Computed values

* Hg2In3GaSe8 (space group C2): PET-OMat-S (machine-learned potential) bulk elastic modulus 25 GPa
* ordered Hf0.5Zr0.5N (space group Pmma): DFT-PBE bulk elastic modulus 255 GPa
* ordered MgI1.75Br0.25 (space group P3m1): PET-OMAD-S+D3(BJ) (machine-learned potential) bulk elastic modulus 22 GPa
* Hf2Ti2NbC4N (space group Imm2): SevenNet-0 (machine-learned potential) bulk elastic modulus 261 GPa
* ordered Sn0.25Si0.75 (space group Fmm2): GFN1-xTB (tight binding) bulk elastic modulus 76 GPa
* Sn2S3Te (space group R-3m): DFT-PBEsol bulk elastic modulus 38 GPa
* PtCo2Fe3 (space group P4/mmm): SevenNet-0 (machine-learned potential) bulk elastic modulus 137 GPa
* ordered Si2.25Ge0.75N4 (space group P1): MACE-MPA-0 (machine-learned potential) bulk elastic modulus 202 GPa